LiCuMg6O8 in Fm-3m / r²SCAN+U / largest atomic moment 0.95 μB / magnetisation 0.00 T / lead of parallel spins over the best other order -24.4 meV per magnetic atom
Sr2La4Al5OsO18 in P-3 / HSE / largest atomic moment 1.37 μB / magnetisation 0.00 T / lead of parallel spins over the best other order -27 meV per magnetic atom
FeV2O5 in P-1 / r²SCAN+U / largest atomic moment 3.45 μB / magnetisation 0.24 T / lead of parallel spins over the best other order -14.2 meV per magnetic atom
MnVO4 in C2/c / r²SCAN+U / largest atomic moment 3.33 μB / magnetisation 0.00 T / lead of parallel spins over the best other order -2 meV per magnetic atom
MnScF6 in C2/c / r²SCAN+U / largest atomic moment 3.34 μB / magnetisation 0.43 T / lead of parallel spins over the best other order 4 meV per magnetic atom
MnCoAl2 in P4/mmm / r²SCAN (remark: the magnetic order is undecided) / largest atomic moment 2.95 μB / magnetisation 0.60 T / size of the spin polarisation at Fermi level 11 %
Gd2NbO5 in P21/c / r²SCAN / largest atomic moment 6.86 μB / magnetisation 0.00 T / lead of parallel spins over the best other order -9 meV per magnetic atom
VTe in P63/mmc / r²SCAN+rVV10 / largest atomic moment 2.59 μB / magnetisation 0.00 T / lead of parallel spins over the best other order -130 meV per magnetic atom